According to GW (G0W0 from PBE), AlBN2 (Pmc21) (uniaxial [100] strain of +1%) has a calculated E_gap of 5.62 eV. According to r²SCAN, Sc3Y2Al3N8 (Cm) has a me* of 0.49 m_e. At the GGA-PBEsol level, InSn (P63/mmc) shows a ΔHf of 0.08 eV/atom. According to GGA-PBEsol, Mo6PtAl (P-4m2) (uniaxial [100] strain of -3%) has a density of electronic states g(E) within roughly 0.4 eV on either side of the Fermi level of 0.723 states/eV per atom, a strain energy of 19.64 meV per atom and a uniaxial stress (tension positive) of -14.10 GPa. At the GGA-PBEsol level, fluorite-type MgF2 (uniaxial [110] strain of -3%) shows a me* of 0.49 m_e. At the GGA-PBEsol level, AgCu2Sn (Pmm2) shows a volume per atom of 15.4 Å^3/atom. At the GGA-PBEsol level, TiIr2PtSi4 (Pm) (-3% uniaxial strain along [010]) shows a volume per atom of 14.9 Å^3/atom. At the GGA-PBEsol level, Ni4GeSi3 (R3) (+3% biaxial strain parallel to (0001), zero out-of-plane strain) shows an avg. NN distance rNN of 2.391 Å, a shortest bond length from Si to its first coordination sphere of 2.380 Å and a longest center-to-vertex distance in the Si coordination polyhedron of 2.869 Å. According to LDA, VSiC2 (P3m1) has a density of electronic states g(E) within roughly 0.2 eV on either side of the Fermi level of 0.243 states/eV per atom. According to LDA, Pb2OTe (R-3m) (remark: doubtful) has a density of electronic states g(E) within roughly 0.2 eV on either side of the Fermi level of 0.033 states/eV per atom. At the LDA level, TiMo (Cmmm) (at 16 GPa) shows a volume per atom of 14.1 Å^3/atom. At the Stillinger-Weber (force field) level, Zn2SeTe (P3m1) (+1.5% shear strain between [1-100] and [0001]) shows a lowest ω_opt(Γ) (< 0 if imaginary) of 76.13 cm⁻¹. At the GFN1-xTB (tight binding) level, Ti4NbN5 (C2/m) (remark: without LO-TO splitting) shows a highest-frequency Γ mode without LO–TO splitting of 472 cm⁻¹. At the GGA-PBE level, NiAs-type MoN (P63/mmc) (-2.25% biaxial strain parallel to (11-20), zero out-of-plane strain) shows a density of electronic states g(E) within roughly 0.2 eV on either side of the Fermi level of 0.444 states/eV per atom, a Fermi-surface average of vF of 7.144 10⁵ m/s, a strain energy of 30.07 meV per atom and an average in-plane stress (tensile positive) of -22.13 GPa. According to PBE+D3(BJ), Ti2Pd3AlCl2 (I-4m2) has a ΔHf of -0.70 eV/atom. At the WC level, InGaNSb (Pmm2) shows a density of electronic states g(E) within roughly 0.2 eV on either side of the Fermi level of 0.293 states/eV per atom and a Fermi-surface average of vF of 7.385 10⁵ m/s.